Within DFT-r2SCAN, rhombohedral AuPd2RhMg4 in R-3m (-2% uniaxial strain along [0001]) (remark: without LO-TO splitting) is found to have an ω_max(Γ) of 315 1/cm.
orthorhombic CuRhMo2 in Pmmm was studied in DFT-PBEsol (remark: without LO-TO splitting), where its ω_max(Γ) equals 240 1/cm.
Within DFT-PBEsol, Mo3CuAl2 in Amm2 (remark: without LO-TO splitting) is found to have an ω_max(Γ) of 387 1/cm.
Within SevenNet-0 (machine-learned potential), cubic SnLa3O in Pm-3m (-1.6% biaxial strain in the (001) plane) (remark: without LO-TO splitting) is found to have an ω_max(Γ) of 177 1/cm.
trigonal PbFe2Ba3O9 in P-3m1 was studied in DFT-r2SCAN (remark: not the ground state; without LO-TO splitting), where its ω_max(Γ) equals 631 1/cm.
Within DFT-r2SCAN, In2Te in Cmcm (+2% biaxial strain in the (100) plane, other dimensions held) (remark: without LO-TO splitting) is found to have an ω_max(Γ) of 104 1/cm.
Within DFT-PBEsol, trigonal ordered ZnS0.5Te0.5 in P3m1 (remark: without LO-TO splitting) is found to have an ω_max(Γ) of 298 1/cm.
Within DFT-PBEsol, Ba2RuRhSi2 in P-4m2 (remark: without LO-TO splitting) is found to have an ω_max(Γ) of 370 1/cm.
SnSi7 in Pmm2 was studied in DFT-r2SCAN (remark: without LO-TO splitting), where its ω_max(Γ) equals 504 1/cm.
Within SevenNet-l3i5 (machine-learned potential), L10 FeNi (remark: without LO-TO splitting) is found to have an ω_max(Γ) of 236 1/cm.
Within DFT-PBEsol, orthorhombic ordered GdCoSi2.5Ge0.5 in Amm2 (remark: without LO-TO splitting) is found to have an ω_max(Γ) of 435 1/cm.
Within DFT-PBEsol, tetragonal Ca4GeP in P4/mmm (remark: without LO-TO splitting) is found to have an ω_max(Γ) of 226 1/cm.
Within MACE-MPA-0 (machine-learned potential), tetragonal Li2PtSc in P4/mmm (at 10 GPa) (remark: without LO-TO splitting) is found to have an ω_max(Γ) of 442 1/cm.
beta-ZrSi was studied in DFT-HSE06 (remark: without LO-TO splitting), where its ω_max(Γ) equals 403 1/cm.
tetragonal Al2YLa in P4/mmm was studied in DFT-HSE06 (remark: without LO-TO splitting), where its ω_max(Γ) equals 216 1/cm.
Within DFT-r2SCAN, monoclinic InTl2KBr4 in P2/m (remark: without LO-TO splitting) is found to have an ω_max(Γ) of 118 1/cm.
tetragonal CdSr2Ba in I4/mmm (on the lattice of BaSr2Zn) was studied in DFT-HSE06 (remark: without LO-TO splitting), where its ω_max(Γ) equals 108 1/cm.
Within DFT-HSE06, tetragonal PtNbSi in P4/nmm (remark: without LO-TO splitting) is found to have an ω_max(Γ) of 452 1/cm.
LaRhAs in P63/mmc was studied in DFT-r2SCAN (remark: without LO-TO splitting), where its ω_max(Γ) equals 227 1/cm.
tetragonal In4Co2Fe in I4/mmm was studied in MACE-MPA-0 (machine-learned potential) (remark: without LO-TO splitting), where its ω_max(Γ) equals 206 1/cm.
rhombohedral Fe3Cd2Si in R-3m was studied in DFT-r2SCAN (remark: without LO-TO splitting), where its ω_max(Γ) equals 414 1/cm.
Within PET-OMat-S (machine-learned potential), half-Heusler BiCoHf in F-43m (remark: without LO-TO splitting) is found to have an ω_max(Γ) of 207 1/cm.
LiIn2BiI6 in R3 was studied in PET-MAD-S 1.6 (machine-learned potential) (remark: without LO-TO splitting), where its ω_max(Γ) equals 169 1/cm.
Within DFT-HSE06, trigonal ordered Sn0.5Ge1.5C in P3m1 (at 5 GPa) (remark: without LO-TO splitting) is found to have an ω_max(Γ) of 706 1/cm.
Within DFT-PBEsol, rhombohedral Al2Ga5SbAs6 in R3m (+3% uniaxial strain along [11-20], other dimensions held) (remark: without LO-TO splitting) is found to have an ω_max(Γ) of 359 1/cm.
Within DFT-r2SCAN, orthorhombic NiSbO2 in C2221 (remark: without LO-TO splitting) is found to have an ω_max(Γ) of 574 1/cm.
Within DFT-HSE06, cubic Al2Ni in Fm-3m (remark: without LO-TO splitting) is found to have an ω_max(Γ) of 315 1/cm.
orthorhombic ordered Ga0.75Al0.25As0.25Sb0.75 in Pmm2 was studied in SevenNet-0 (machine-learned potential) (remark: without LO-TO splitting), where its ω_max(Γ) equals 294 1/cm.
orthorhombic Na6K3As2P in Immm (-3% biaxial strain in the (010) plane) was studied in DFT-PBEsol (remark: without LO-TO splitting), where its ω_max(Γ) equals 209 1/cm.
MoSi2-type Au2Al in I4/mmm (+3% biaxial strain in the (110) plane, other dimensions held) was studied in PET-OMAD-S (machine-learned potential) (remark: without LO-TO splitting), where its ω_max(Γ) equals 189 1/cm.
Within PET-OMAD-S (machine-learned potential), Ta2WN3 in Cm (remark: without LO-TO splitting) is found to have an ω_max(Γ) of 566 1/cm.
orthorhombic GeCu2O4 in Fddd (+2% biaxial strain in the (110) plane) was studied in DFT-PBEsol (remark: doubtful: it relaxed to a cell whose proportions differ from the given one's by over 8%; without LO-TO splitting), where its ω_max(Γ) equals 721 1/cm.